one adsorbed Y atom on an Rh(111) substrate; DFT-PBEsol; distance to the nearest Rh atom (at its lowest site) 2.58 Å; height above the clean surface's outermost atom (at its lowest site) 2.05 Å; Bader charge (at its lowest site) 1.39 e; magnitude of its Hirshfeld spin moment (at its lowest site) 0.00 μB; energy in the hcp hollow less that in the fcc hollow -0.153 eV